Simulation summary

When the dissociation step *CNH → *NH + *C on the (111) facet of Ir is calculated with optB88-vdW//rev-vdW-DF2 (remark: not checked against measurements), the reaction energy with each species adsorbed separately is -0.14 eV.
We ran LC-ωPBE-D3(BJ)/SMD//B3LYP-D4 on HF-induced splitting of Ga(OH)2(H2O)-OGa(OH)2(H2O) (Ga2O3 model cluster) at its Ga–O bond with H3O⁺ as co-reactant under aqueous conditions (3 further explicit waters, etchant at 1 mol/L, its parts already together, a path on which the metal first binds the new group) (remark: this method missed its lab check; the metal has fewer neighbors than in many solids, so may react far more easily than its film; the metal may hold too few waters; ωB97M-V's barriers on metals are below measured ones; forms with a further bridge, which can be much lower, were left out) and found that its overall free-energy barrier ΔG‡ (25 °C, largest climb from the reactants or any earlier minimum) is 49.4 kJ/mol and its base-10 logarithm of the per-bond Eyring rate in s⁻¹ at 25 °C and a pre-associated etchant concentration of 1 mol L⁻¹ is 4.1.
When the point defect Rh_In in ZnInGaO4 (indium gallium zinc oxide) (R3m) is calculated with DD-RSH-CAM, the emission FWHM at room temperature for electron capture in charge state +1 is 0.60 eV.
We ran optB88-vdW//rev-vdW-DF2 on the step from cyclo[C(CH2CH3)CHCH(O)CHCH]* and O* (initial state) to cyclo[C(CHCH3)CHCH(O)CHCH]* and OH* (final state) on the Ru(10-11) facet (remark: not checked against measurements) and found that its reaction energy with each species adsorbed separately is 0.08 eV.
We ran transition-state theory on HSE06-D3(BJ)//r²SCAN+rVV10 on the reaction Ru(tmm)(CO)3 → Ru(tmm)(CO)2* + CO (Ru(tmm)(CO)3 = tricarbonyl(trimethylenemethane)ruthenium) at a full inhibitor layer of acetic acid (bound by AcOH + OH* → C2H3O2* + H2O; 3.4 per nm²), less one molecule per cell, on amorphous WO3 with 4.1 × 10¹⁴ OH/cm² (model of W native oxide) (1.46 nm² cell, gas at 10 Pa) (remark: not checked against measurements; from a constrained structure, not a true saddle; one patch of a glass that a learned potential made; with estimated vibrations) and found that its log k (base 10, k in s⁻¹) for the surface reaction from the adsorbed state at 250 °C is -6.8.
When the removal of one surface atom as GeH(g) on hydrogen-terminated (100) surface of Si0.5Ge0.5 in the 2×1 reconstruction, each dimer atom singly capped, following adsorption of 19.6 oxygen atoms per square nanometer (1.23 nm² cell) is calculated with rev-vdW-DF2//r²SCAN+rVV10 (remark: not checked against measurements; a rebuilt layer, which a real surface needn't reach; an upper bound; one random arrangement of the alloy), the removal energy at the easiest site found, with any ligands taken from the surface is 2.11 eV.
We ran harmonic transition-state theory on r²SCAN+rVV10//rev-vdW-DF2 on CH_ads + O_ads → OH_ads + C_ads on the (321) surface of molybdenum (remark: the same calculation in rev-vdW-DF2 missed its lab check on barriers) and found that its log10 k_fwd (s⁻¹ per site, unit coverages) at 200 °C is -0.1, its log10 k_fwd (s⁻¹ per site, unit coverages) at 300 °C is 2.2, its log10 k_fwd (s⁻¹ per site, unit coverages) at 400 °C is 3.8 and its log10 of the reverse rate constant in s⁻¹ at 300 °C, per site at unit coverages is 7.6.
We ran rev-vdW-DF2 on the reaction 2 RuCp2(g) + 3 SiH4(g) → Ru2Si3(s) + 10 C2H2(g) + 6 H2(g) (remark: this method missed its lab check, putting depositions too far uphill) and found that its electronic contribution to the reaction energy is 17.50 eV, its free energy change of the reaction at 200 °C, 1 bar of each gas is 8.32 eV, its free energy change of the reaction at 300 °C, 1 bar of each gas is 6.62 eV and its free energy change of the reaction at 400 °C, 1 bar of each gas is 4.90 eV.
When SrTiO3 (perovskite, 4 f.u. cell, 1 Ga in place of Ti, 1 F in place of O) (lowest arrangement found, stress-free, space group Pm, pseudocubic axes a ≤ b ≤ c) is calculated with DFT-PBEsol (remark: not checked against measurements), the cell length a is 3.863 Å, the unit-cell dimension b is 3.889 Å, the lattice parameter c is 3.939 Å, the formula-unit volume is 59.17 Å^3 and the average inter-octahedral bond angle at the shared anions is 169.5 deg.
We ran scalar-relativistic r²SCAN on an isolated neutral Ge–Rh atom pair (lowest electronic state found) and found that its energy of the HOMO with the atoms 0.7 Å apart is -3.65 eV, its energy of the HOMO with the atoms 0.8 Å apart is -4.13 eV, its energy of the HOMO with the atoms 0.9 Å apart is -4.75 eV, its energy of the HOMO with the atoms 1 Å apart is -4.64 eV, its energy of the HOMO with the atoms 1.1 Å apart is -3.59 eV and its energy of the HOMO with the atoms 1.2 Å apart is -3.72 eV.
When AlMe2Cl adsorbed on aminated monoclinic HfO2(001), with 3.8 bridging NH2 and 3.8 bridging OH per nm² (coverage 0.95 per nm², intact) is calculated with r²SCAN+rVV10 (remark: the surface is metastable, as it has a lower form), the shortest bond from adsorbate Cl to surface Hf is 2.85 Å, the shortest bond from adsorbate Al to surface O is 1.84 Å, the closest H···Cl hydrogen-bonding contact, surface N-H as donor is 2.55 Å, the largest-magnitude change in Al-Cl bond length on adsorption (signed) is 0.166 Å and the largest-magnitude change in Al-C bond length on adsorption (signed) is 0.043 Å.
We ran transition-state theory on rev-vdW-DF2//r²SCAN+rVV10 on the reaction [C5H9O2]* + HfCp(NMe2)3 → NMe2* + [C5H9O2]Hf(C5H5)(NMe2)2 (HfCp(NMe2)3 = (cyclopentadienyl)tris(dimethylamido)hafnium) at a full inhibitor layer of pivalic acid (bound by tBuCOOH + OH* → C5H9O2* + H2O; 2.8 per nm²) on non-crystalline SiO2 with 4.1 surface OH groups per square nanometer (1.45 nm² cell, gas at 10 Pa) (remark: not checked against measurements; a spectator ligand has slipped on or left its metal; one patch of a glass that a learned potential made; the slab has a lower form; with estimated vibrations) and found that its log k (base 10, k in s⁻¹) for the surface reaction from the adsorbed state at 250 °C is -14.9.
We ran r²SCAN on r²SCAN+rVV10 geometries on Hf in place of Al at the 180° domain wall on (21-30) in wurtzite AlN (an IDB* with a kink every 2½ cells, whose step moves those kinks, charge +1, one defect per 123 Å² of wall) (remark: not checked against measurements; uncorrected for its images' field, which can attract the wall) and found that its defect–domain-wall binding energy (positive = attractive) is 0.031 eV and its abs(E_domain 1 − E_domain 2) of the defect is 0.000 eV.
We ran ωB97M-V/SMD//B3LYP-D4 on water-induced Si–O bond scission in aqueous Si(OH)3-OSiF3 (a molecular model of SiO2) (3 further explicit waters, in pure water, associative path) (remark: this method missed its lab check; in ωB97M-V/SMD it lies below a neighboring minimum, so is no barrier from that side) and found that its Gibbs free energy of the second transition state (H transfer) relative to the separated reactants at 25 °C is 46.5 kJ/mol.
When a near-interface dangling-bond defect on a Si atom bonded to three O atoms, in SiO2 on (001) silicon (model 3) (3.6 Å into the amorphous SiO2 from interface 2, total charge 0, reaction: Si• + NH3 → Si-NH2 + H) is calculated with r²SCAN+rVV10 + transition-state theory with a kT/h prefactor (remark: one path at one site in one model; the bonds that change differ from those named; the products have a lower arrangement; not checked against measurements), the decadic logarithm of the ZPVE-corrected rate constant of the reverse reaction in s⁻¹ at 125 °C is 9.5 and the decadic logarithm of the ZPVE-corrected rate constant of the reverse reaction in s⁻¹ at 400 °C is 11.1.
We ran PBEsol ΔSCF on r²SCAN+rVV10 geometries on a surface Al atom (bonded to 6 Ni and 2 Al, and to N of the adsorbate; 0.2 Å above the adsorbate-free surface's top heavy atom) beside intact adsorbed pyridine on pristine NiAl(110) (coverage 1.08 per nm²) (remark: its lab check passed, but had no case like this) and found that its aluminum 2p3/2 core-electron binding energy shift (ΔCEBE) from the same level in the substrate is 0.31 eV.